Calculated properties

r2SCAN+rVV10 run on SiH₃ adsorbed on the clean Cu(111) surface, adsorbed as the whole molecule, 1.14 per square nanometre finished: shortest bond length between an Si atom of the adsorbate and an Cu atom of the surface = 2.40 Å, shortest bond length between an H atom of the adsorbate and an Cu atom of the surface = 1.77 Å, largest change in Si-H bond length on adsorption = 0.096 Å